Simulation summary

HSE gives a N self-interstitial (N_i) in β-Si3N4 [P63/m, #176] (charge +2, spin 1/2, about Cs symmetry, nucleus: N with 1 N at 1.17 Å and 2 Si at 1.94 Å, part of the defect, 1.17 Å from the atom with the most spin) a ¹⁴N A-tensor eigenvalue of smallest magnitude of 12.4 MHz, a ¹⁴N principal hyperfine coupling constant (middle by magnitude) of -14.1 MHz, an A(¹⁴N) principal value (largest in magnitude) of -21.3 MHz and a core-polarization contribution to the ¹⁴N isotropic hyperfine coupling constant of -5.87 MHz.